Calculations on a freestanding 4.03-nm-thick (110)-oriented thin film of OsAl (Pm-3m, cubic) (19 atomic layers, 300 K, current along [001]) with RPBE on rescaled r2SCAN geometries (remark: not checked against measurements) yield a ballistic conductance per width of 60.0 G₀/nm, a ballistic conductance per cross-sectional area of 1.14 ×10¹⁵ S/m², a ratio to the bulk's ballistic conductance per area of 0.925 and a ratio to the bulk's conductivity (at the same constant relaxation time) of 0.789.
Calculations on a freestanding 0.67-nm-thick (100)-oriented thin film of NbP (I41md, tetragonal) (4 atomic layers, with 2.6 H atoms/nm² adsorbed in an ordered layer on the top face, 300 K, current along [010]) with RPBE on rescaled r2SCAN geometries (remark: not checked against measurements) yield a ballistic conductance per width (Fermi level shifted by -0.2 eV) of 3.32 G₀/nm, a ballistic conductance per width (Fermi level shifted by -0.1 eV) of 3.22 G₀/nm, a ballistic conductance per width (Fermi level shifted by +0.1 eV) of 3.51 G₀/nm and a ballistic conductance per width (Fermi level shifted by +0.2 eV) of 2.27 G₀/nm.
With PBEsol + non-self-consistent spin-orbit coupling on rescaled r2SCAN geometries, we obtain for a freestanding 1.88-nm-thick (101)-oriented thin film of Os2Al3 (I4/mmm, tetragonal) (31 atomic layers, both faces Al-terminated and cut 0.59 Å above the next Al layer, 300 K, current along [1-1-1]) (remark: not checked against measurements; functionals differ widely on its moments; run without spin, though it may be magnetic) a ballistic conductance per width (Fermi level shifted by -0.2 eV) of 6.40 G₀/nm, a ballistic conductance per width (Fermi level shifted by -0.1 eV) of 5.12 G₀/nm, a ballistic conductance per width (Fermi level shifted by +0.1 eV) of 4.15 G₀/nm and a ballistic conductance per width (Fermi level shifted by +0.2 eV) of 3.25 G₀/nm.
Calculations on a freestanding 0.8-nm-thick (100)-oriented thin film of CuAl2 (I4/mcm, tetragonal) (8 atomic layers, both faces Al-terminated and cut 1.09 Å above the next Al layer, with 3.5 H atoms/nm² adsorbed in an ordered layer on the top face, 300 K, current along [001]) with RPBE on rescaled r2SCAN geometries (remark: not checked against measurements) yield a ballistic conductance per width of 7.89 G₀/nm, a ballistic conductance per cross-sectional area of 0.750 ×10¹⁵ S/m², a ratio to the bulk's ballistic conductance per area of 0.664, a ratio to the bulk's conductivity (at the same constant relaxation time) of 0.530 and a ratio to the clean film's ballistic conductance (along the same crystal direction) of 0.897.
Calculations on a free-standing 2.94 nm thick (100) film of Ni (Fm-3m) (17 atomic layers, 300 K, current along [001]) with RPBE on rescaled PBEsol geometries (remark: not checked against measurements) yield a ballistic conductance per width of 59.5 G₀/nm, a ballistic conductance per cross-sectional area of 1.53 ×10¹⁵ S/m², a ratio to the bulk's ballistic conductance per area of 0.865, a ratio to the bulk's conductivity (at the same constant relaxation time) of 0.833 and a share of the ballistic conductance in the majority spin channel of 31 %.
With r²SCAN, we obtain for a free-standing 1.22 nm thick (100) film of PtAl (P213) (10 atomic layers, both faces Al/Pt-terminated and cut 0.92 Å above the next Al/Pt layer, with 4.2 F atoms/nm² adsorbed in an ordered layer on the top face, 300 K, current along the less conductive in-plane <100> axis) (remark: not checked against measurements) a ballistic conductance per width (Fermi level shifted by -0.2 eV) of 5.19 G₀/nm, a ballistic conductance per width (Fermi level shifted by -0.1 eV) of 3.54 G₀/nm, a ballistic conductance per width (Fermi level shifted by +0.1 eV) of 4.52 G₀/nm and a ballistic conductance per width (Fermi level shifted by +0.2 eV) of 4.76 G₀/nm.
With r²SCAN, we obtain for a freestanding 1.24-nm-thick (010)-oriented thin film of TiSi2 (Fddd, orthorhombic) (with a the shortest axis and c the longest, 18 atomic layers, both faces Si-terminated and cut 0.72 Å above the next Ti layer, with 4.9 Cl atoms/nm² adsorbed in an ordered layer on the top face, 300 K, current along [100]) (remark: not checked against measurements) a ballistic conductance per width of 7.19 G₀/nm, a ballistic conductance per cross-sectional area of 0.451 ×10¹⁵ S/m², a ratio to the bulk's ballistic conductance per area of 0.674, a ratio to the bulk's conductivity (at the same constant relaxation time) of 0.463 and a ratio to the clean film's ballistic conductance (along the same crystal direction) of 0.779.
Calculations on a freestanding 3.11-nm-thick (0001)-oriented thin film of Pt2Al3 (P-3m1, trigonal) (30 atomic layers, both faces Al-terminated and cut 0.97 Å above the next Pt layer, 300 K, current along [11-20]) with r²SCAN (remark: not checked against measurements) yield a ballistic conductance per width of 19.3 G₀/nm, a ballistic conductance per cross-sectional area of 0.480 ×10¹⁵ S/m², a ratio to the bulk's ballistic conductance per area of 0.993 and a ratio to the bulk's conductivity (at the same constant relaxation time) of 0.927.